A surface Hf atom (bonded to 3 O and 3 F, and to O of the adsorbate; 2.5 Å below the adsorbate-free surface's top heavy atom) beside reacted acetic acid (split into C2H3O2 (on Hf) and H (on O)) on amorphous HfO2 bearing 6.7 fluorine atoms per square nanometer (surface concentration Γ = 0.84 nm⁻²) was studied in r2SCAN ΔSCF on r2SCAN+rVV10 geometries (remark: its lab check passed, but had no case like this; one small patch, and a learned potential made the glass; the surface is metastable, as it has a lower form; other products may be lower; less sure for a transition metal in a compound), where its Hf 4f7/2 chemical shift referenced to the substrate's own Hf 4f7/2 line equals 0.99 eV, its ΔBE_initial(Hf 4f7/2) vs. substrate peak equals 0.74 eV and its ΔBE_final(Hf 4f7/2) vs. substrate peak equals 0.25 eV.